Simulation summary

At the ωB97X-D3(BJ) level, gaseous ZrI⁺ (triplet, cation of: zirconium monoiodide) shows an internuclear separation R(Zr–I) of 2.550 Å.